Simulation summary

BaP₂TeO₈ (C2/m, monoclinic)
functional: HSE06
calculated band gap: 4.20 eV

TcAlSi (C2/m, monoclinic)
functional: HSE06
calculated band gap: 1.01 eV

BiCuI (R-3m, rhombohedral)
functional: r2SCAN+rVV10
calculated band gap: 0.63 eV

TlLaSe₂ (R-3m, rhombohedral)
functional: DD-r2SCANH with spin-orbit coupling
calculated band gap: 2.44 eV